Simulation summary

formula	space group	case	theory	electron affinity (EA) [eV]
FrCdI$_3$(001)	C2/m	18.2 Å thick	r2SCAN+D3(BJ)-ATM	2.67
CrGaSe$_3$	Cmc2$_1$	nanosheet, 1-layer	rVV10	4.90
Cs$_2$Cd$_2$SPo$_2$(010)	C2/m	4.7 Å thick	DFT-r2SCAN	2.51
Cd$_2$HgO$_3$(010)	Imm2	21.7 Å thick	HLE17	6.46